Crystal	Symmetry	Case	Functional	Result
cubic C (carbon)	Fd-3m	point defect Fe_C, charge +1, spin 1/2, about D2d symmetry, nucleus: C with 4 C at 1.51 to 1.55 Å, 2.54 Å from the atom with the most spin, mean of 4 alike	HSE	isotropic HFCC for ¹³C 19.4 MHz; b(¹³C) (where A∥ = a + 2b) 2.65 MHz; atomic spin population (Voronoi partitioning) 0.014 electrons; atomic s spin population ρs (PAW sphere) 0.003 electrons; p-orbital spin population in the atom's PAW sphere 0.010 electrons
zinc blende silicon carbide	-	(C_Si–C_Si) defect complex, 3C polytype, charge +1, spin 1/2, about Cs symmetry, nucleus: C with 4 C at 1.57 to 1.67 Å, part of the defect, 1.57 Å from the atom with the most spin	DD-PBE0 on HSE06 geometries	isotropic HFCC for ¹³C -22.0 MHz; b(¹³C) (where A∥ = a + 2b) 0.72 MHz; atomic spin population (Voronoi partitioning) -0.006 electrons